First-principles data

NaAgPbCdCl6 (R3) by r²SCAN (remark: doubtful) => directionally averaged hole effective mass (harmonic mean) 4.992 m0
ZnIn4P4Se (R3m) by r2SCAN+rVV10 => directionally averaged hole effective mass (harmonic mean) 0.214 m0
Ca3Sn2GeTe6 (P1) by optB88-vdW (remark: doubtful) => directionally averaged hole effective mass (harmonic mean) 0.135 m0
ScAs3S6 (R3m) by TASK => directionally averaged hole effective mass (harmonic mean) 0.935 m0
ZnGa2SeSTe2 (P1) by r²SCAN => directionally averaged hole effective mass (harmonic mean) 0.329 m0, highest phonon frequency at q = 0 for the cell used in the calculation 318.9 cm⁻¹, energy of mixing ΔE_mix (reference states: ZnGa2S2Te2 and ZnGa2Se2Te2, both in space group P1) 1.106 meV/atom
RbLiCdS2 (P3m1) by r²SCAN => directionally averaged hole effective mass (harmonic mean) 0.778 m0
Ba2SrPbTe4 (P2/m) by vdW-DF-cx => directionally averaged hole effective mass (harmonic mean) 0.532 m0
Cd3SnSe4 (I-42m) by optPBE-vdW => directionally averaged hole effective mass (harmonic mean) 0.801 m0
ZrTiPdPtSi2 (I2_12_12_1) by MS1 => directionally averaged hole effective mass (harmonic mean) 0.668 m0, energy of mixing ΔE_mix (reference states: ZrTiPt2Si2 and ZrTiPd2Si2, both in space group P-4m2) -0.260 meV/atom
Li2PbSnS2Se2 (C2) by TPSS (remark: doubtful) => directionally averaged hole effective mass (harmonic mean) 0.864 m0
Ba2ZnTe2F2 (P-4m2) by GGA-PBEsol => directionally averaged hole effective mass (harmonic mean) 0.610 m0, G_Hill 23.70 GPa, VRH-averaged elastic modulus E 60.50 GPa, elastic tensor component C11 89.31 GPa, elastic tensor component C12 24.12 GPa
ZnIn2Se4 (R3m) by TASK => directionally averaged hole effective mass (harmonic mean) 0.344 m0
NbIrSi (F-43m) by r²SCAN (remark: doubtful) => directionally averaged hole effective mass (harmonic mean) 0.672 m0
KNa2TlBrCl3 (Pm) by SCAN => directionally averaged hole effective mass (harmonic mean) 1.386 m0
Ba2Ag2AsP (P-6m2) by v2-sregTM (remark: doubtful: the gap is so narrow that the bands may be inverted) => directionally averaged hole effective mass (harmonic mean) 0.086 m0
La4TeSe3Cl4 (Fmm2) by HSE06+D3(BJ) (remark: doubtful: it relaxed to a cell whose proportions differ from the given one's by over 8%) => directionally averaged hole effective mass (harmonic mean) 0.692 m0, highest phonon frequency at q = 0 for the cell used in the calculation 214.1 cm⁻¹, energy of mixing ΔE_mix (reference states: LaSeCl and LaTeCl, both in space group Pmmn) 18.36 meV/atom
InAl6P6As (R3m) by GGA-PBEsol => directionally averaged hole effective mass (harmonic mean) 0.381 m0, G_Hill 42.33 GPa, VRH-averaged elastic modulus E 108.2 GPa, elastic tensor component C11 145.8 GPa, elastic tensor component C12 53.25 GPa
Na4Li2PSb (Amm2) by r²SCAN => directionally averaged hole effective mass (harmonic mean) 0.690 m0
half-Heusler HfIrSb by AK13 => directionally averaged hole effective mass (harmonic mean) 0.282 m0
BaBeSbH (P3m1) by PBEsol+D3(BJ) => directionally averaged hole effective mass (harmonic mean) 1.606 m0
InGaSe2 (P-1) by HSE06 => directionally averaged hole effective mass (harmonic mean) 0.358 m0
Ba3SrTa2Se9 (P-3m1) by TM (remark: doubtful: the gap is so narrow that the bands may be inverted) => directionally averaged hole effective mass (harmonic mean) 0.599 m0
Rb2Li2ThO4 (C2/m) by GGA-PBEsol (remark: doubtful) => directionally averaged hole effective mass (harmonic mean) 3.434 m0
PbSnSSe (R3m) by r²SCAN (remark: doubtful: the gap is so narrow that the bands may be inverted) => directionally averaged hole effective mass (harmonic mean) 0.130 m0
Sc4InN5 (I4/m) by r2SCAN+rVV10 => directionally averaged hole effective mass (harmonic mean) 0.457 m0
Sn2TiO4 (P-3m1) by BEEF-vdW => directionally averaged hole effective mass (harmonic mean) 1.853 m0
YHSe2 (P2_1/m) by rVV10 => directionally averaged hole effective mass (harmonic mean) 0.529 m0, G_Hill 15.24 GPa, VRH-averaged elastic modulus E 38.51 GPa, Hill-averaged Poisson ratio 0.264
Ca2ScNbO6 (Fm-3m) by r²SCAN (remark: doubtful) => directionally averaged hole effective mass (harmonic mean) 1.290 m0
NaLi2MoF6 (R-3) by GGA-PBEsol (remark: doubtful) => directionally averaged hole effective mass (harmonic mean) 9.060 m0
ScAl2B2N5 (Imm2) by SCAN => directionally averaged hole effective mass (harmonic mean) 1.772 m0
Si2STe3 (Cm) by rVV10 (remark: doubtful: the gap is so narrow that the bands may be inverted) => directionally averaged hole effective mass (harmonic mean) 1.233 m0
GeSi9 (I-4) by r²SCAN => directionally averaged hole effective mass (harmonic mean) 0.211 m0